First-principles data

Cs4InCl5 [I4]
functional: r2SCAN+rVV10
valence-band hole effective mass within the ab plane: 29 m₀
effective mass of holes in the c direction: 0.70 m₀

BaSrAu2As2 [P-3m1]
functional: r2SCAN+rVV10
electronic density of states at the Fermi level N(EF): 0.033 per eV per atom

Zn2V3O8 [P6_3mc]
functional: HSE
maximum absolute site-projected moment within V spheres: 0.80 μ_B

orthorhombic YPdAl
functional: r²SCAN
remark: metallic, and in good metals electrons carry most of the heat
Wiedemann–Franz electronic thermal conductivity at room temperature: 21 W/m·K
bulk modulus divided by modulus of rigidity: 3.20
longitudinal sound velocity: 4.85 km s⁻¹
shear sound velocity: 2.28 km s⁻¹
vm: 2.56 km s⁻¹
Debye temperature: 282 K
κph,min: 0.71 W/m·K